Computed values

MgCrF6 (space group R-3)
functional: r²SCAN
shear modulus: 36 GPa
Young's modulus: 76 GPa

Be2 Cu1 Ga1 Se4 (space group #82)
functional: HSE06
formation energy: -0.77 eV/atom

N4 Th3 (space group #166)
functional: HSE06 with spin-orbit coupling
excess of the least direct gap over the band gap by HSE06 with spin-orbit coupling: 0.50 eV
narrowing of HSE06's band gap by spin-orbit coupling: 0.11 eV

rock-salt TiN (space group #225)
functional: r²SCAN
resistivity at 300 K of a square wire 8 nm wide in r2SCAN: 21.1 μΩ cm

ZrTaSi (space group Pnma)
functional: r²SCAN
bulk modulus: 171 GPa

O14 Sn1 Ti3 Y4 (space group #166)
functional: r²SCAN
bulk modulus: 198 GPa

Sm1 Sn1 Zr1 (space group #129)
functional: r²SCAN
density: 7.31 g/cm³
energy above competing phases: -9 meV/atom
states at Fermi level: 0.52 per eV per atom

O1 Y1 (space group #166), element: Y
functional: r2SCAN, with a core hole
mean Y 3d5/2 binding energy with a core hole: 156.74 eV
range of the Y 3d5/2 binding energies over the sites: 1.28 eV

CuGa3P2Se2 (space group P-4m2)
functional: HSE06
calculated least direct gap: 1.63 eV
calculated band gap with spin-orbit coupling: 1.58 eV

ZrTe4 (space group P4/mcc)
functional: optB86b-vdW
formation energy: -0.57 eV/atom

La1 Na1 Se4 (space group #125), temperature: 600, carriers: electrons, doping: 19
functional: strained cells' stresses (r2SCAN+rVV10)
longitudinal modulus, as AMSET was given it: 69 GPa

KTa2Te4 (space group C2/m)
functional: r2SCAN, for the best-conducting or the mean polarisation
remark: above a zero of ε1 at 0.47 eV that is too damped to count
energy of the lowest plasmon for the best-conducting or the mean polarisation: 16.33 eV

C1 Ga3 N3 Si1 (space group #156)
functional: r²SCAN
calculated band gap: 2.66 eV

Cu2 In2 S1 Te3 (space group #5)
functional: phonons at Γ and the response to a field (r2SCAN+rVV10)
static permittivity, as AMSET was given it: 14.0
polar phonon's effective energy: 23 meV

Ca4 O6 Ru1 (space group #167)
functional: r2SCAN with the gap of HSE06, with independent particles
film's extinction coefficient k at 365 nm: 0.23
film's refractive index n at 365 nm: 2.13

Co4 Ga1 Mn3 (space group #139)
functional: r²SCAN
magnetic moment: 1.52 μB/atom